Calculated properties

alpha-Al2O3 (R-3c), Ca on Al's site next to Hf on Al's site, charge +2, spin 1, about C1 symmetry by DD-PBE0 on HSE06 geometries -> total net spin on aluminum atoms -0.04 electrons, total net spin on calcium atoms 0.03 electrons, total net spin on hafnium atoms 0.00 electrons, total net spin on oxygen atoms 2.01 electrons
wurtzite aluminum nitride, complex of Hf substituting for Al and Li substituting for Al, q = 0, S = 1/2, approximately C1 symmetry by HSE -> total net spin on aluminum atoms 0.00 electrons, total net spin on hafnium atoms 0.00 electrons, total net spin on lithium atoms 0.03 electrons, total net spin on nitrogen atoms 0.96 electrons
monoclinic hafnium oxide, complex of Al substituting for Hf and Ti substituting for Hf, q = 0, S = 1/2, approximately C1 symmetry by HSE (remark: a lower, rearranged state exists) -> total net spin on aluminum atoms -0.01 electrons, total net spin on hafnium atoms -0.01 electrons, total net spin on oxygen atoms 1.04 electrons, total net spin on titanium atoms -0.02 electrons